C₃H₉NO₃S [P2₁2₁2₁]; r2SCAN+rVV10; formation energy per atom -0.54 eV per atom
BaLaSn [I4/mmm]; DFT-r2SCAN; formation energy per atom -0.72 eV per atom
P2 S6 Tl1 Y1 [P2₁]; DFT-r2SCAN; formation energy per atom -0.94 eV per atom
Cl1 Hg1 I2 [P1]; r2SCAN+rVV10; formation energy per atom -0.41 eV per atom
La4 Pd15 Sc1 [P4/mmm]; DFT-r2SCAN; formation energy per atom -0.82 eV per atom
Y4MgRu2Cu [R-3m]; DFT-r2SCAN; formation energy per atom -0.25 eV per atom
Ca1 Ir1 Sn1 Zn1 [C2/m]; DFT-r2SCAN; formation energy per atom -0.51 eV per atom
Ag1 La1 O8 W2 [P-1]; DFT-r2SCAN; formation energy per atom -2.43 eV per atom
Ag1 Cs1 F6 Tc1 [P-31c]; DFT-r2SCAN; formation energy per atom -2.38 eV per atom
Am1 O9 Ta3 [P2₁/m]; DFT-r2SCAN; formation energy per atom -3.19 eV per atom
Pd1 Sb7 Zr3 [Pnma]; DFT-r2SCAN; formation energy per atom -0.61 eV per atom
Ba1 Ir1 [P6₃/mmc]; r2SCAN+rVV10; formation energy per atom -0.25 eV per atom
F4 Se1 [P2₁2₁2₁]; r2SCAN+rVV10; formation energy per atom -1.83 eV per atom
ordered Cs₀.₈₇₅Na₀.₁₂₅Si [Pa-3]; DFT-r2SCAN; formation energy per atom -0.17 eV per atom
Ca3 Cl2 S2 [C2/m]; r2SCAN+rVV10; formation energy per atom -2.56 eV per atom
O12 Pu6 U1 [R-3]; r2SCAN+U; formation energy per atom -3.60 eV per atom
SrScAl4 [F-43m]; DFT-r2SCAN; formation energy per atom -0.31 eV per atom
Ca1 Fe1 Si3 [I4mm]; DFT-r2SCAN; formation energy per atom -0.24 eV per atom
Al2 Co2 Ge1 [P-3m1]; DFT-r2SCAN; formation energy per atom -0.31 eV per atom
Ga3 Nb2 Pd1 [P6₃/mmc]; DFT-r2SCAN; formation energy per atom -0.50 eV per atom
ordered MgHf₀.₅Ti₀.₅Rh₂ [P4/mmm]; DFT-r2SCAN; formation energy per atom -0.86 eV per atom
Ba2 Ir1 Pa1 S6 [Fm-3m]; DFT-r2SCAN; formation energy per atom -1.75 eV per atom
K1 P1 S5 Zr1 [C2/m]; r2SCAN+rVV10; formation energy per atom -1.19 eV per atom
Ru5 Sn1 Ti4 [P4/mmm]; DFT-r2SCAN; formation energy per atom -0.71 eV per atom